Within DFT (PBE), Ge$_{3}$Si$_{5}$ (Pm) is found to have an electron effective mass m* of 0.20 m₀.